Compound	Symmetry	System	Method	Remark	Ionisation energy [eV]
SrAl2Te4	No. 125	(100) surface, 12.3 Å film	TASK	-	5.9
rosiaite-type manganese antimonate	-	(11-20) surface, 7.8 Å film	HSE12s	-	7.7
RbNaHg2Br6	R-3	(11-20) surface, 3.6 Å film	HSE06	doubtful: the cells may differ in a second way, such as a distortion that only some of them made, so their differences needn't come from the stated change	7.1
strontium orthosilicate	No. 70	(010) surface, 7.6 Å film	HISS	-	6.5
Cd2OS	No. 122	(110) surface, 3.9 Å film	MS2	-	6.0
Ca3FeN3	No. 63	(110) surface, 12.8 Å film	r2SCAN	-	2.8
In2Ga3PAs4	No. 44	(100) surface, 8.2 Å film	HSEsol	-	5.4
AlSiP3	No. 62	(100) surface, 8.8 Å film	r2SCAN	doubtful: the cells may differ in a second way, such as a distortion that only some of them made, so their differences needn't come from the stated change	5.0
ThCr2Si2-type BaRu2As2	-	(101) surface, 3.9 Å film	PBEsol	-	4.3
Zr2TiGeO8	No. 65	(010) surface, 10.0 Å film	PBEsol	-	6.8
AuInTe2	-	neutral Te-on-In antisite in a sheet, 32-atom cell	HSE06	-	5.2
ordered Cd0.6Zn0.4Te	No. 119	(100) surface, 8.9 Å film	rev-vdW-DF2	-	5.3